Computed values

[HSE] CrTi2NbN4 in P2/m, monoclinic, substitutional molybdenum on the niobium site (Mo_Nb), 1 of 4 replaced (remark: doubtful: it includes the strain energy of another functional's geometry): ΔE_sub = 1.23 eV
[GGA-PBEsol] Y3LuSi4 in Cm, monoclinic: v_t (polycrystal) = 3.470 km/s, θ_D from the mean sound velocity = 415.9 K
[r2SCAN+D3(BJ)-ATM+SOC] ordered Zr3In0.5Al0.5 in Pm-3, cubic: density of states within about 0.4 eV of the Fermi energy = 1.056 states/eV per atom
[GGA-PBEsol] LiNbCoAl in F-43m, cubic: cell volume per atom = 12.8 Å³/atom
[TPSS] PtS (platinum(II) sulfide) in P42/mmc, tetragonal, substitutional tin on the sulfur site (Sn_S), 1 of 16 replaced (remark: doubtful: the moment doesn't fit the electron count, so bands are partly filled on this k-mesh): total spin moment m_s of the cell = 1.511 μB, largest local magnetic moment (spin contribution) = 0.192 μB
[r²SCAN] BaAg2SnS3Se in P1, triclinic: cell volume per atom = 26.2 Å³/atom
[r²SCAN] (001) SrMgAu surface in Pnma, orthorhombic, 4.5 Å thick film: average distance from each atom to its closest neighbor = 2.832 Å, slab thickness d between the centres of the outermost atoms = 3.195 Å, separation of the closest pair of atoms = 2.695 Å
[HISS] TiS3 in P21/m, Ni substituting for S (site 2 of 3), 8.33% Ni: calculated largest spacing between adjacent energy levels near the Fermi level = 0.891 eV, calculated energy gap between occupied and unoccupied states = 0.891 eV [measured: undoped TiS3 (P21/m): band gap 1.3 eV]
[PET-OMAD-S (machine-learned potential)] PtCu6 in R-3: bulk modulus B = 162 GPa
[GGA-PBEsol] NbMo in Pm-3m, Hf substituting for Nb, 12.5% Hf: density of states within about 0.4 eV of the Fermi energy = 0.789 states/eV per atom
[HSE] K2Cu2Si3C in I4mm: calculated E_gap = 1.01 eV
[HSE] Pd13Ni2 in P-1, triclinic: magnetic moment = 0.48 μB/atom
[PET-OMat-S+D3(BJ) (machine-learned potential)] Cd5BeS3Te3 in Cm, monoclinic: formation energy per atom = -0.51 eV atom⁻¹
[GGA-PBEsol] Mn2Au9Ag in P4/mmm, tetragonal, substitutional indium on the gold site (In_Au) (site 4 of 4), 1 of 18 replaced (remark: not the ground state): density of states within about 0.4 eV of the Fermi energy = 0.461 states/eV per atom, spin polarization near the Fermi level = -38.53 %, total spin moment m_s of the cell = 17.35 μB, largest local magnetic moment (spin contribution) = 4.179 μB
[r2SCAN+rVV10] ZrTiSnS6 in P3m1, trigonal: calculated largest spacing between adjacent energy levels near the Fermi level = 0.697 eV, calculated energy gap between occupied and unoccupied states = 0.697 eV
[rVV10] Ag2TcBr6 in R-3, sheet, 2 layers: vacuum work function = 5.99 eV